Simulation summary

DFT-LDA gives Mo2W (#67) a theoretical bandgap energy of 0.0 eV.
r2SCAN meta-GGA predicts that Pb3SnTe4 (#221) has a volume per atom of 34 Å³ per atom.